First-principles data

DFT (PBEsol) run on ScInN2 [P4/mmm], -1.5% uniaxial strain along [001] finished: strain energy = 2.202 meV/atom, longitudinal stress in uniaxial tension (+) or compression (−) = -3.869 GPa
MACE-MPA-0 (machine-learned potential) run on ordered Ba0.5Sr0.5ZrO3 [Pmm2], +1.5% biaxial strain in (001), no Poisson relaxation finished: strain energy = 7.364 meV/atom, direction-averaged in-plane stress σip (positive for tension) = 4.979 GPa
PET-OMat-S (machine-learned potential) run on A15 V3As [Pm-3n], +1.5% biaxial strain in the (110) plane finished: strain energy = 5.460 meV/atom, direction-averaged in-plane stress σip (positive for tension) = 4.384 GPa
MACE-MPA-0 (machine-learned potential) run on Fe2CoPdNi4 [C2/m], +0.75% uniaxial strain along [010] finished: strain energy = 0.325 meV/atom, longitudinal stress in uniaxial tension (+) or compression (−) = 1.173 GPa